Calculated properties

Calculations on TaNi2Te2 [Pnma] with Meep, on r2SCAN yield a wire-grid polarizer extinction ratio at 365 nm of 32.0 dB and a TM transmittance of the wire-grid polarizer at 365 nm of 65 %. Calculations on WCo6Ga [Fm-3m] with DFT (r2SCAN) yield a bulk modulus of 200 GPa. With DFT (r2SCAN), we obtain for hexagonal B₄ReRu [P6̄m2, #187] a spin polarization P of the electric current (P < 0 for minority spin) of 0.00 %, a ħω_p (minimum over directions) of 3.59 eV, an ωp (maximum over directions) of 5.05 eV, a resistivity–MFP product of 16.9 10⁻¹⁶ Ω m², a resistivity–mean free path product along the most favorable axis of 13.5 10⁻¹⁶ Ω m² and a product of bulk resistivity and mean free path along the least favourable axis of 19.2 10⁻¹⁶ Ω m². Calculations on monoclinic Lu₂MgO₆Ti [P2₁/c, #14] with DFT (r2SCAN) yield a calculated density of 7.87 g/cm3, a decomposition energy (negative if stable) of -4 meV atom⁻¹ and an E_coh per atom of 6.77 eV atom⁻¹. Calculations on hexagonal Al₂BeC₂ [P6₃/mmc, #194] with DFT (r2SCAN) yield a calculated energy gap of 0.19 eV. With DFT (LDA), we obtain for hexagonal BeScSi [P6̄m2, #187] a spin-fluctuation repulsion parameter μₛ of 0.09. With r2SCAN's bands fitted to HSE06's (with spin-orbit coupling), we obtain for monoclinic Sb₁₀Zn₁₃ [C2, #5] (temperature: 600, bands: hse06, doping: 19) a bandgap of the input band structure (HSE06 with spin-orbit coupling, negative if the bands overlap) of 0.56 eV. Calculations on ZnAlAsSe [R3m] with r2SCAN+rVV10, without spin-orbit coupling, over all directions yield an electron band mass of 0.15 mₑ.